| formula | symmetry | case | method | remark | result |
|---|---|---|---|---|---|
| ferroelectric orthorhombic hafnia | - | zirconium replacing hafnium adjacent to fluorine replacing oxygen, charge 0, spin 1/2, on the O site with 3 Hf at a mean 2.10 Å, about C1 symmetry, nucleus: O with 2 Hf at 2.01 to 2.09 Å and 1 Zr at 2.20 Å, 2.2 Å from the atom with the most spin | HSE06 | the electron may be partly the host's own | ¹⁷O A_iso -3.98 MHz; axial component of the ¹⁷O hyperfine tensor, (A∥ − A_iso)/2 -4.52 MHz; CQ(¹⁷O) 1.89 MHz; EFG asymmetry parameter η 0.55; net unpaired spin inside the atomic Voronoi polyhedron 0.058 electrons; spin-up minus spin-down p occupation in the atom's PAW sphere 0.015 electrons |
| HZO | Pc | yttrium replacing hafnium adjacent to aluminum replacing zirconium, polar orthorhombic phase, Hf and Zr in alternate (001) planes, charge -1, spin 1/2, about C1 symmetry, nucleus: O with 2 Zr at 2.02 to 2.26 Å and 1 Hf at 2.14 Å, 2.59 Å from the atom with the most spin | HSE06 | this charge is never the stable one | ¹⁷O A_iso -14.5 MHz; axial component of the ¹⁷O hyperfine tensor, (A∥ − A_iso)/2 -12.6 MHz; CQ(¹⁷O) 1.70 MHz; EFG asymmetry parameter η 0.53; net unpaired spin inside the atomic Voronoi polyhedron 0.071 electrons; atomic s spin population ρs (PAW sphere) 0.002 electrons |
| monoclinic ZrO2 | P21/c | Rh on Zr's site, charge +2, spin 3/2, about C1 symmetry, nucleus: O with 1 Rh at 1.91 Å and 2 Zr at 2.11 to 2.19 Å, 1.91 Å from the atom with the most spin, mean of 2 alike | DD-PBE0 on HSE06 geometries | a lower, rearranged state exists | ¹⁷O A_iso -3.52 MHz; axial component of the ¹⁷O hyperfine tensor, (A∥ − A_iso)/2 -6.90 MHz; CQ(¹⁷O) -6.32 MHz; net unpaired spin inside the atomic Voronoi polyhedron 0.109 electrons |
| alpha-aluminum oxide | R-3c | palladium replacing aluminum, charge -2, spin 1/2, about C1 symmetry, nucleus: O with 3 Al at 1.78 to 1.89 Å and 1 Pd at 2.07 Å, 2.07 Å from the atom with the most spin | r2SCAN on HSE06 geometries | in a test radical the isotropic part was over 25% off the all-electron value | ¹⁷O A_iso -44.1 MHz; axial component of the ¹⁷O hyperfine tensor, (A∥ − A_iso)/2 -13.3 MHz |
| anatase (titania) | - | vanadium replacing titanium, charge -1, spin 1, about C2v symmetry, nucleus: O with 1 V at 1.93 Å and 2 Ti at 1.94 to 1.95 Å, 1.93 Å from the atom with the most spin | HSE06 | - | ¹⁷O A_iso 3.04 MHz; axial component of the ¹⁷O hyperfine tensor, (A∥ − A_iso)/2 -1.91 MHz; CQ(¹⁷O) -0.98 MHz; EFG asymmetry parameter η 0.66; net unpaired spin inside the atomic Voronoi polyhedron -0.005 electrons; atomic s spin population ρs (PAW sphere) -0.001 electrons |